Simulation summary

We ran DFT-PBEsol on YRu2Ge2(100) surface (I4/mmm) (4.2 Å film) and found that its specific surface energy is 1.97 J/m².
We ran PET-OMat-S (machine-learned potential) on TiMo(010) surface (Pmmn) (7.9 Å film) and found that its specific surface energy is 2.31 J/m².
We ran hybrid DFT (HSE06) on the (010) surface of SrSbO2Cl (P21/m) (6.2 Å film) and found that its specific surface energy is 0.41 J/m².
When the (11-20) surface of CaLaRh4In2 (P-6m2) (11.3 Å film) is calculated with DFT-PBEsol, the specific surface energy is 1.19 J/m².
We ran DFT (r2SCAN) on Au3Ag2Sn3(11-20) surface (P6_3/mcm) (8.2 Å film) (remark: doubtful: the cells may differ in a second way, such as a distortion that only some of them made, so their differences needn't come from the stated change) and found that its specific surface energy is 0.58 J/m².
We ran DFT-PBEsol on the (10-10) surface of Ca4Zn3Sn (R-3m) (7.5 Å film) and found that its specific surface energy is 0.84 J/m².
When the (11-20) surface of In3Al2P4Sb (R3m) (6.2 Å film) is calculated with r2SCAN+D4 (remark: doubtful: it includes the strain energy of another functional's geometry), the specific surface energy is 0.85 J/m².
When Nb3WMo2(010) surface (Cm) (6.4 Å film) is calculated with optB88-vdW (remark: doubtful: it includes the strain energy of another functional's geometry), the specific surface energy is 3.23 J/m².